| Crystal | Case | Method | Calculated min. direct gap [eV] |
|---|---|---|---|
| Bi$_{4}$Te$_{3}$Se$_{3}$ | two-dimensional (2D) nanosheet, biaxial strain ε$_{∥}$ = +1.5% | HSE06@PBE | 1.648 |